AgVO₃ in I4̄m2 by DFT-PBE → formation energy -1.69 eV per atom